PBEsol+D3(BJ) run on MgAl2Te4 in No. 82 finished: orientationally averaged effective hole mass (harmonic average) = 0.386 m₀
mBJ run on ZnSnO3 in No. 38 (remark: doubtful) finished: orientationally averaged effective hole mass (harmonic average) = 1.980 m₀
PBEsol run on RbK2LaBr6 in No. 146 (remark: doubtful) finished: orientationally averaged effective hole mass (harmonic average) = 7.877 m₀
r²SCAN run on TiSiO4 in No. 216 (remark: doubtful) finished: orientationally averaged effective hole mass (harmonic average) = 1.649 m₀